compound	case	theory	remark	result
amorphous indium gallium oxide with an atomic In:Ga ratio of 1:2	O atom (bonded to 1 In and 2 Ga; 3.54 Å from the defect) at an O vacancy (charge 0; the missing O was bonded to 2 In and 1 Ga; nearest metals In at 1.8 Å, Ga at 1.8 Å, In at 2.5 Å, Ga at 3.6 Å and Ga at 3.6 Å)	r2SCAN	such values missed their lab check; a learned potential made the glass	NQCC C_Q for ¹⁷O 4.90 MHz; quadrupolar asymmetry 0.35
F_O in amorphous In-Ga-Zn-O (In:Ga:Zn = 2:1:2)	at an O site originally bonded to Zn at 2.01 Å, In at 2.08 Å, In at 2.19 Å, In at 2.24 Å	HSE06	a learned potential made the glass; not checked against measurements; one site in one model	Fermi level, counted upwards from the conduction band minimum, at which the ion takes two electrons and parts into a neutral O vacancy and a distant ion (charge +1) 0.55 eV
amorphous In-Ga-Zn oxide (In:Ga:Zn = 4:2:3)	Zn atom (neighbours O at 1.89, 1.95, 2.03 and 2.06 Å; nearest metal Zn at 2.67 Å; 4.77 Å from the defect) at an O vacancy holding one H (charge 0; as H on metal; the missing O was bonded to 2 In and 1 Zn; nearest metals Zn at 1.8 Å, In at 1.8 Å, In at 3.3 Å, Ga at 3.5 Å and In at 3.5 Å)	r2SCAN	not checked against measurements; a learned potential made the glass; it may ionize in a larger cell; the isotropic part lacks core polarization; this form is never the stable one in HSE06	isotropic ⁶⁷Zn hyperfine coupling constant -1.4 MHz; ⁶⁷Zn hyperfine principal value (smallest in magnitude) -0.6 MHz; principal ⁶⁷Zn HFCC (middle in magnitude) 1.3 MHz; zinc-67 principal hyperfine parameter A of largest magnitude -4.9 MHz
the gas-phase protolysis HfH2Cl2 + H2 → HfH3Cl + HCl	-	CCSD(T)//ωB97X-D3(BJ)	the same calculation in ωB97M-V missed its lab check on transition metals' reaction enthalpies	enthalpy of reaction at 298 K 210.3 kJ/mol